C at an interstitial site near the interface of nitrided SiO2 on 4H-SiC(11-20), depth 0.1 Å in a-SiO2 from interface 2, q = +2: 1 H, 1 N and 1 Si neighbours, q = -2: 1 O and 2 Si neighbours by HISS (remark: one site in one model; includes a wider rearrangement of the stack; its rebonding leaves an atom further out short of a bond; the defect moves or rebonds away from this site; not converged with the cell's size; the same calculation in HSE06 missed its lab check) → effective correlation energy U for defect charge q = -1 -0.65 eV
La on Hf's site near the interface of monoclinic HfO2(001) on amorphous SiO2, site 0.9 Å inside monoclinic HfO2, counted from interface 2, coordinated to 7 O by HISS (remark: one site in one model; involves a charge at which the stack's own anions bond to each other; the same calculation in HSE06 missed its lab check) → effective correlation energy U for defect charge q = 0 0.03 eV